Calculated properties

| formula | space group | system | theory | outer atoms move out from slab middle (Mg) [Å] |
|---|---|---|---|---|
| BaMg₅Bi₄(101̄2) slab | P3̄m1, #164 | Mg-terminated, with Mg and Bi beneath | r2SCAN+rVV10 | -0.43 |